Task: estimate the optB88-vdW//rev-vdW-DF2 result for Al(N(CH3)2)Cp adsorbed on Al-terminated θ-CuAl2(001) (remark: the same calculation in rev-vdW-DF2 missed its lab check).
Answer: formation energy (against Al(s), CH4(g), NH3(g) and H2(g)) 5.41 eV

Task: estimate the optB88-vdW//rev-vdW-DF2 result for SiOCH(CH3)2 adsorbed on the (131) surface of C54-phase TiSi2 with mixed Si/Ti termination (lattice parameters a < b < c) (remark: the same calculation in rev-vdW-DF2 missed its lab check).
Answer: formation energy (against CH4(g), H2O(g), SiH4(g) and H2(g)) -0.24 eV